Calculated properties

isolated slab with 8 metal-atom layers built from bulk ferroelectric Pca21 HfO$_{2}$ in the (101) orientation, polar axis c, with 4 H2O taken up on each face and 1 × (H⁺ taken off on the positive face and H⁺ added on the negative face) per 36 Å² cell by r²SCAN+rVV10 (remark: not checked against measurements) -> average metal–oxygen bond distance for O bonded to 3 cations at the negatively poled surface 2.12 Å, mean net atomic charge from Bader analysis for oxygen bonded to 3 cations on the face at the negative end of the polarisation -1.32 e, mean bond distance to the cation for 1-coordinate OH on the negatively polarised face 2.18 Å, mean Bader charge on OH bonded to 1 cation at the negative polar face -0.69 e, average cation–OH bond length for 2-fold coordinated OH on the negative polar surface 2.19 Å, Bader charge averaged over OH species bonded to 2 cations at the surface with negative bound charge -0.70 e